{"compound": "aqueous cleavage of the Si-Cl bond of Si(OSiH3)2(OH)-Cl (a cluster model of SiO2 with leftover Cl) by F⁻", "system": "3 further explicit waters, etchant at 1 mol/L, associative path", "method": "ωB97M-V/SMD//B3LYP-D4", "remark": "this method missed its lab check", "ΔG of the reactant complex vs. separated reactants (25 °C) [kJ mol⁻¹]": 20.0, "Gibbs free energy of the first transition state (Si-F bond formation) relative to the separated reactants at 25 °C [kJ mol⁻¹]": 23.0, "ΔG of the adduct intermediate with respect to the separate reactants at 25 °C [kJ mol⁻¹]": -14.0, "Gibbs energy at 25 °C of the second transition state, where the silicon–chlorine bond breaks, referenced to infinitely separated reactants [kJ mol⁻¹]": -7.7, "Gibbs free energy change from the separated reactants to the product complex at 25 °C [kJ mol⁻¹]": -53.3}
{"compound": "hydrolysis of the Ge–Si bond in the SiGe cluster model GeF₃-SiH₃ by H2O in aqueous solution", "system": "3 further explicit waters, in pure water, associative path", "method": "PBE0-D3(BJ)/SMD//B3LYP-D4", "remark": "this method missed its lab check", "ΔG of the reactant complex vs. separated reactants (25 °C) [kJ mol⁻¹]": 19.2, "ΔG of the adduct intermediate with respect to the separate reactants at 25 °C [kJ mol⁻¹]": 11.0, "free energy at 25 °C of the transition state TS2 for Ge–Si cleavage with 2-fold H transfer relative to the reactants at infinite separation [kJ mol⁻¹]": 180.7, "Gibbs free energy change from the separated reactants to the product complex at 25 °C [kJ mol⁻¹]": 8.2}
{"compound": "aqueous Si–Si hydrolysis of the silicon model cluster Si(SiH₃)₂(OH)–SiH₃", "system": "6 further explicit waters, in pure water, associative path", "method": "PBE0-D3(BJ)/SMD//B3LYP-D4", "remark": "this method missed its lab check", "ΔG of the reactant complex vs. separated reactants (25 °C) [kJ mol⁻¹]": 8.6, "ΔG_TS1 vs. isolated reactants (Si–O bond making plus 2 H transfers, T = 25 °C) [kJ mol⁻¹]": 84.5, "relative Gibbs energy of intermediate 1 (adduct, 25 °C, separated reactants = 0) [kJ mol⁻¹]": 81.4, "ΔG‡ measured from the separated reactants at 25 °C (TS2: Si–Si scission and H transfer) [kJ mol⁻¹]": 87.7, "Gibbs free energy change at 25 °C from the separated reactants to the second intermediate, with the bond broken and a new group bonded to the central atom [kJ mol⁻¹]": 78.6, "Gibbs free energy change from the separated reactants to the product complex at 25 °C [kJ mol⁻¹]": -55.6}
{"compound": "reaction Si(OH)₃-OGa(OH)₂(H₂O) + HF₂⁻ (aqueous Si–O cleavage, Ga silicate cluster model)", "system": "3 further explicit waters, etchant at 1 mol/L, associative path", "method": "r2SCAN-D4/SMD//B3LYP-D4", "remark": "this method missed its lab check; includes the metal's uptake of water; the metal may hold too few waters; forms with a further bridge, which can be much lower, were left out", "ΔG of the reactant complex vs. separated reactants (25 °C) [kJ mol⁻¹]": -30.7, "relative Gibbs energy of intermediate 1 (adduct, 25 °C, separated reactants = 0) [kJ mol⁻¹]": 13.7, "ΔG‡ of TS2 (2 H transfers) measured from the separated reactants at 25 °C [kJ mol⁻¹]": 11.2, "Gibbs free energy of the second intermediate (adduct) relative to the separated reactants at 25 °C [kJ mol⁻¹]": -7.6, "Gibbs free energy of TS3 (Si-O bond cleavage) relative to the separated reactants at 25 °C [kJ mol⁻¹]": 2.3, "Gibbs free energy change from the separated reactants to the product complex at 25 °C [kJ mol⁻¹]": -32.1}
{"compound": "wet-etch reaction in which aqueous F⁻ breaks the Si-Si bond of silicon modeled as a Si(SiH₃)₂(OH)-SiH₃ cluster", "system": "4 further explicit waters, etchant at 1 mol/L, associative path", "method": "r2SCAN-D4/SMD//B3LYP-D4", "remark": "this method missed its lab check", "ΔG of the reactant complex vs. separated reactants (25 °C) [kJ mol⁻¹]": 11.4, "Gibbs free energy of the first transition state (Si-F bond formation) relative to the separated reactants at 25 °C [kJ mol⁻¹]": 45.7, "ΔG of the adduct intermediate with respect to the separate reactants at 25 °C [kJ mol⁻¹]": 30.6, "ΔG‡ measured from the separated reactants at 25 °C (TS2: Si–Si scission and H transfer) [kJ mol⁻¹]": 68.1, "Gibbs free energy change from the separated reactants to the product complex at 25 °C [kJ mol⁻¹]": -59.5}
{"compound": "aqueous Si-O scission with NH₂O⁻ as the etching species (Si(OH)F₂-OSiH₃ cluster for SiO₂)", "system": "3 further explicit waters, etchant at 1 mol/L, associative path", "method": "LC-ωPBE-D3(BJ)/SMD//B3LYP-D4", "remark": "this method missed its lab check", "ΔG of the reactant complex vs. separated reactants (25 °C) [kJ mol⁻¹]": -39.6, "ΔG_TS1 vs. isolated reactants (Si–O bond making plus 2 H transfers, T = 25 °C) [kJ mol⁻¹]": -4.1, "relative Gibbs energy of intermediate 1 (adduct, 25 °C, separated reactants = 0) [kJ mol⁻¹]": -60.7, "G(TS2) − ΣG(isolated reactants) for the Si–O bond-forming step at 25 °C [kJ mol⁻¹]": -17.5, "Gibbs free energy of the second intermediate (adduct) relative to the separated reactants at 25 °C [kJ mol⁻¹]": -32.7, "Gibbs free energy of TS3 (Si-O bond cleavage) relative to the separated reactants at 25 °C [kJ mol⁻¹]": 9.3}
{"compound": "silicon–oxygen bond hydrolysis by H2O(l) in hydrogen silsesquioxane modeled as the SiH₃–OSiH₃ cluster", "system": "3 further explicit waters, in pure water, associative path", "method": "DLPNO-CCSD(T)/CBS//B3LYP-D4 plus ωB97M-V/SMD solvation", "remark": "this method missed its lab check", "ΔG of the reactant complex vs. separated reactants (25 °C) [kJ mol⁻¹]": 27.3, "ΔG of the adduct intermediate with respect to the separate reactants at 25 °C [kJ mol⁻¹]": 101.6, "Gibbs free energy change from the separated reactants to the product complex at 25 °C [kJ mol⁻¹]": 32.4}
{"compound": "aqueous Si–Si hydrolysis of the silicon model cluster SiF₃–SiH₃", "system": "3 further explicit waters, in pure water, associative path", "method": "PBE0-D3(BJ)/SMD//B3LYP-D4", "remark": "this method missed its lab check", "ΔG of the reactant complex vs. separated reactants (25 °C) [kJ mol⁻¹]": 23.8, "Gibbs free energy of the first transition state (Si-O bond formation and H transfer) relative to the separated reactants at 25 °C [kJ mol⁻¹]": 52.4, "ΔG of the adduct intermediate with respect to the separate reactants at 25 °C [kJ mol⁻¹]": 18.2, "ΔG(TS2) vs. separated reactants (Si–Si cleavage, 3 H transfers, 25 °C) [kJ mol⁻¹]": 96.1, "Gibbs free energy change from the separated reactants to the product complex at 25 °C [kJ mol⁻¹]": -73.9}